[r2SCAN+rVV10] Fe5Co3 (Im-3m, No. 229): theoretical band gap = 0.0 eV
[PBE0] ScAl3N4 (Cm, No. 8): theoretical band gap = 5.8 eV
[GGA-PBE] BAlN2 (P-4m2): theoretical band gap = 3.1 eV
[HSE06@PBE] MgZnSi2O6 (Pmc21, No. 26): theoretical band gap = 6.4 eV